- C2As2F12N2Te4 in P21/c, at 2 GPa: r2SCAN+D4 (remark: doubtful) orientationally averaged effective hole mass (harmonic average) 2.751 m_e
- Fe4As3PSe4 in P-1, P-1 order with 50% unlike pairs: DFT-r2SCAN orientationally averaged effective hole mass (harmonic average) 1.708 m_e, E − E(P1 order, 50% unlike pairs) -1.516 meV per atom